Computed values

At the r2SCAN level, Zr replacing Hf at the I2 fault, (0001) plane, in hafnium in P6_3/mmc (remark: this method missed its lab check) shows a change in fault energy per 1% of sites, estimated for a dilute random solid solution of -0.7 mJ/m².
According to RPBE, the (41-52) twinning boundary in the WC-type phase of WC (remark: not checked against measurements) has a separation work of 3.69 J m⁻².